First-principles data

- oxygen interstitial (O_i) in a-InGaZnO$_{4}$ quenched at a rate of 270 K/ps, at a site where it rests at charge 0 as a peroxide ion, with O bonded to Zn at 2.00 Å, In at 2.07 Å, Ga at 2.30 Å, and O bonded to Ga at 1.95 Å, In at 2.31 Å, In at 2.56 Å: DD-PBE0 (remark: a learned potential made the glass; not checked against measurements, and a related check on crystals missed; one site in one model; includes a lasting rearrangement of the glass) (2-/0) defect level below the bottom of the conduction band 1.41 eV, (2-/0) defect level above the top of the valence band 2.17 eV